DFT results

| Formula | System | Theory | Remark | Result |
|---|---|---|---|---|
| rocksalt MgO | defect pair of an O vacancy and a B-for-Mg substitution, charge state +3 | r²SCAN | such values missed their lab check | ΔEB(O 1s) relative to the perfect crystal (initial state, mean of 2 atoms 1.7 Å from the defect centre) 3.05 eV; initial-state ΔEB(O 1s) w.r.t. perfect crystal (avg. of 2 atoms at r = 2.6 Å from defect center, lower-valued of 2 site types at this r) 0.41 eV; initial-state O 1s core-level shift (CLS, binding-energy scale) from pristine bulk for one atom in the shell 2.6 Å from the defect center, higher in value of the shell's 2 site classes 2.87 eV; initial-state ΔBE(O 1s) vs. defect-free crystal (single atom at r = 2.8 Å from defect center) 1.49 eV; initial-state ΔBE(O 1s) vs. defect-free crystal (single atom at r = 3.2 Å from defect center) 1.32 eV; initial-state ΔBE(O 1s) vs. defect-free crystal (single atom at r = 3.9 Å from defect center) 1.20 eV |
| vitreous Al2SiO5 | one Ne atom, at one cell's bottleneck, in a ring of 4 Al, 2 Si and 6 O atoms, centred 1.86 Å from the nearest atom of the undisturbed glass, closest contact Ne to O 2.25 Å | PBE0-D3(BJ) on r2SCAN+rVV10 geometries | not checked against measurements; a learned potential made the glass | gas permeation barrier, taken as the maximum insertion energy along the easiest path through the glass with respect to the free gas 1.77 eV; migration energy Em (deepest site to the peak of the lowest-barrier path across the glass) 1.76 eV |
| an extra Sb atom in amorphous Pd80Si20 | relaxed from the largest voids, mean over sites | r²SCAN | a learned potential made the glass | net atomic charge of Sb from Bader analysis, saddle point of the easiest hop 0.70 e; V_Bader(Sb) at the lowest-barrier saddle point 16.7 Å3; magnetic moment of Sb at the easiest hop's saddle 0 μB; distance from Sb to its nearest atom at the easiest hop's saddle 2.51 Å |
| (100)-(2×1) Si0.5Ge0.5 with one F on each dimer atom | etch step F2(g) → F (on a further Si and a further Ge) + F (on the site's own Ge), with the surface's Si-Ge parted (the first reaction of F2 near the Ge-Ge back bond of (*Ge)GeF3; once the site has reacted with 2 F2), surface unit cell of 1.22 nm² | r2SCAN+rVV10 | one random arrangement of the alloy | ZPVE correction to the adsorption energy before reaction 0.02 eV; ΔE_ZPE for the reaction, from isolated reactants to product 0.05 eV |